{"formula": "α-alumina", "case": "interstitial cobalt atom (Co_i), charge +2, spin 3/2, about Ci symmetry, nucleus: O with 4 Al at 1.90 to 2.08 Å and 1 Co at 1.99 Å, 1.99 Å from the atom with the most spin, mean of 4 alike", "xc": "r²SCAN on HSE06 geometries", "remark": "in a test radical the isotropic part was over 25% off the all-electron value", "¹⁷O Fermi contact term [MHz]": -16.1, "uniaxial hyperfine constant b of the oxygen-17 nucleus (A∥ = a + 2b) [MHz]": -4.25}
{"formula": "baddeleyite-type hafnium oxide", "case": "substitutional selenium on the oxygen site (Se_O), charge +1, spin 1/2, on the O site with 3 Hf at a mean 2.08 Å, about C1 symmetry, nucleus: O with 3 Hf at 2.05 to 2.25 Å, 2.44 Å from the atom with the most spin", "xc": "r²SCAN on HSE06 geometries", "remark": "this charge is never the stable one; in a test radical the isotropic part was over 25% off the all-electron value", "¹⁷O Fermi contact term [MHz]": -52.4, "uniaxial hyperfine constant b of the oxygen-17 nucleus (A∥ = a + 2b) [MHz]": -34.6}
{"formula": "monoclinic zirconia", "sg": "No. 14", "case": "substitutional silver on the zirconium site (Ag_Zr), charge +2, spin 1/2, about C1 symmetry, nucleus: O with 3 Zr at 2.17 to 2.24 Å, with the most spin", "xc": "DD-PBE0 on HSE06 geometries", "remark": "a lower, rearranged state exists", "¹⁷O Fermi contact term [MHz]": -44.0, "uniaxial hyperfine constant b of the oxygen-17 nucleus (A∥ = a + 2b) [MHz]": -118, "¹⁷O C_Q [MHz]": -12.9, "net unpaired spin inside the atomic Voronoi polyhedron [electrons]": 0.777}